DFT (r2SCAN) gives hexagonal ScAl2N3 (P6_3mc) (at the lattice parameters of GaAl2N3) a lowest optical-branch frequency at the BZ center (negative for an imaginary mode) of 58.39 cm-1, an average electronic part of the relative permittivity of 5.028, a directionally averaged long-wavelength refractive index of 2.242 and a birefringence (ne − no) of -0.023.
DFT-PBE gives a 2D sheet of Ga2Se2Te (remark: doubtful) an E_vac − EF of 5.07 eV.
DFT-PBE predicts that cubic K2CaZrO4 (F-43m) has a volume of 26.9 A^3/atom.
SevenNet-l3i5 (machine-learned potential) predicts that orthorhombic ordered Hf0.75Ti0.25O2 (Cmmm) (at the lattice parameters of Hf3ZrO8) has a lowest optical-branch frequency at the BZ center (negative for an imaginary mode) of -260.2 cm-1.